Task: estimate the PBE+U result for orthorhombic FeO₃Y (remark: the highest of several in any direction).
Answer: LO phonon at Γ 608 cm⁻¹

Task: estimate the r2SCAN+rVV10 result for RbClO3 (R3m) (remark: the highest of several in any direction).
Answer: LO phonon at Γ 1021 cm⁻¹